DFT results

Within r2SCAN+rVV10, TaWSe3Te (space group P3m1) (-1.5% biaxial strain in the (0001) plane) is found to have a lowest zone-centre optic mode frequency (negative when imaginary) of 20.26 cm⁻¹. Within DFT (PBEsol), Bi2 Mg1 Rb2 Sr1 (space group P-4m2) (remark: doubtful) is found to have a static dielectric constant ε0 of 14.9. Within rev-vdW-DF2, Ca2PtIn (space group P4/mmm) is found to have a mean density of states in a window of roughly ±0.2 eV centred on EF of 0.504 states/eV per atom. Within HISS, Co2NiSi3P6 (space group C2) (remark: doubtful) is found to have a calculated band gap of 0.51 eV. Ba1 O6 Sr1 Zr2 (space group I-42m) was studied in MACE-MPA-0 (machine-learned potential), where its cell volume per atom equals 14.9 Å³/atom. Mn1 O1 Zr3 (space group Pm-3m) was studied in DFT (r2SCAN), where its cell volume per atom equals 17.6 Å³/atom. Within DFT (PBEsol), orthorhombic CsSnBr3 (space group Pnma) (remark: without LO-TO splitting) is found to have a maximum zone-center phonon frequency (no LO-TO splitting) of 171 cm⁻¹. Ir2 Pd3 Ru1 Zn6 (space group Cmmm) was studied in DFT (LDA), where its mean density of states in a window of roughly ±0.4 eV centred on EF equals 0.567 states/eV per atom.